Computed values

An O atom (bonded to 2 In and 1 Ga; 2.71 Å from the defect) at an O vacancy (charge +2; the missing O was bonded to 2 In and 1 Ga; nearest metals Ga at 2.2 Å, In at 2.5 Å, In at 2.6 Å, Ga at 3.1 Å and In at 3.4 Å) in amorphous In-Ga-Zn oxide (In:Ga:Zn = 1:4:1) was studied in HSE06 on r²SCAN geometries (remark: such values missed their lab check; a learned potential made the glass), where its C_Q(¹⁷O) equals 5.43 MHz.

Within LAK on r²SCAN geometries, an O atom (bonded to 2 Ga and 1 Zn; 3.62 Å from the defect) at an O vacancy holding one H (charge -1; as H on metal; the missing O was bonded to 1 In and 3 Zn; nearest metals In at 1.6 Å, In at 1.8 Å, Zn at 2.0 Å, Zn at 3.6 Å and In at 3.9 Å) in amorphous InGaZnO4 quenched at 270 K/ps (remark: such values missed their lab check; a learned potential made the glass; metals trap two of the electrons, and in HSE06 such forms are almost never as stable as charge +1; includes a lasting rearrangement of the glass) is found to have a C_Q(¹⁷O) of 3.56 MHz.

Within LAK on r²SCAN geometries, an O atom (bonded to 3 Ga; 3.66 Å from the defect) at interstitial H (charge -1; as H on metal; nearest metals Ga at 1.5 Å, Ga at 2.7 Å, Ga at 2.9 Å, Ga at 3.1 Å and Ga at 3.4 Å) in amorphous Ga2O3 (a-Ga2O3) (remark: such values missed their lab check; a learned potential made the glass; usually not the lowest form at this charge) is found to have a C_Q(¹⁷O) of 4.54 MHz.

Within r²SCAN, an O atom (bonded to 2 In and 2 Zn at 1.95 to 2.18 Å) in amorphous In-Ga-Zn oxide (In:Ga:Zn = 4:2:3) (defect-free, quenched sample 3) (remark: such values missed their lab check; a learned potential made the glass; the sign means little, as η is near 1) is found to have a C_Q(¹⁷O) of -2.54 MHz and a quadrupolar asymmetry of 0.98.

An O atom (bonded to 1 In, 1 Ga and 1 Zn; 2.75 Å from the defect) at an O vacancy holding one H (charge +1; as H on metal; the missing O was bonded to 2 In and 1 Ga; nearest metals In at 2.0 Å, In at 2.1 Å, Ga at 3.0 Å, In at 3.3 Å and Zn at 3.3 Å) in amorphous 1:2:1 indium-gallium-zinc oxide was studied in LAK on r²SCAN geometries (remark: such values missed their lab check; a learned potential made the glass), where its C_Q(¹⁷O) equals 4.88 MHz.

An O atom (bonded to 3 In; 2.22 Å from the defect) at interstitial H (charge +1; as a hydroxyl; nearest metals In at 2.6 Å, In at 2.8 Å, In at 2.9 Å, In at 3.2 Å and In at 3.3 Å) in amorphous In2O3 (a-In2O3) was studied in LAK on r²SCAN geometries (remark: such values missed their lab check; a learned potential made the glass), where its C_Q(¹⁷O) equals 3.61 MHz.

An O atom (bonded to 2 In and 1 Zn at 1.95 to 2.13 Å) in amorphous In-Zn-O with In:Zn = 1:3 (pristine structure from quench run 3) was studied in LAK on r²SCAN geometries (remark: such values missed their lab check; a learned potential made the glass), where its C_Q(¹⁷O) equals -3.10 MHz.

An O atom (bonded to 1 In, 1 Ga and 2 Zn; to 2 In and 2 Zn without the defect; 2.63 Å from the defect) at interstitial H (charge -1; as a hydroxyl; nearest metals Ga at 2.5 Å, In at 2.5 Å, In at 2.6 Å, In at 2.7 Å and Zn at 2.8 Å) in amorphous 1:1:4 indium-gallium-zinc oxide was studied in r²SCAN (remark: such values missed their lab check; a learned potential made the glass; it may ionize in a larger cell; metals trap two of the electrons, and in HSE06 such forms are almost never as stable as charge +1; includes a lasting rearrangement of the glass), where its C_Q(¹⁷O) equals -1.85 MHz and its quadrupolar asymmetry equals 0.62.

Within LAK on r²SCAN geometries, an O atom (bonded to 1 In and 3 Zn; 3.76 Å from the defect) at interstitial H (charge -1; as a hydroxyl; nearest metals Zn at 2.3 Å, In at 2.6 Å, In at 2.8 Å, Zn at 2.9 Å and In at 2.9 Å) in amorphous 5:1:6 indium-gallium-zinc oxide (remark: such values missed their lab check; a learned potential made the glass; it may ionize in a larger cell; metals trap two of the electrons, and in HSE06 such forms are almost never as stable as charge +1) is found to have a C_Q(¹⁷O) of 1.64 MHz.

An O atom (bonded to 4 In at 2.15 to 2.36 Å) in amorphous In-Ga-O with In:Ga = 3:1 (pristine structure from quench run 3) was studied in HSE06 on r²SCAN geometries (remark: such values missed their lab check; a learned potential made the glass), where its C_Q(¹⁷O) equals 3.15 MHz.